## clean (110) surface of molybdenum, Ta atom (bonded to 5 Cl, and to 2 Mo of the surface) of intact adsorbed TaCl5, coverage 0.89 per nm²
r²SCAN+rVV10 results
remark: at best metastable, as a reacted form is lower
shortest bond length Ta-Cl: 2.39 Å
longest bond length Ta-Cl: 2.53 Å
bond length Ta-Mo (to the surface): 2.68 Å
height above the adsorbate-free surface's top heavy atom: 2.3 Å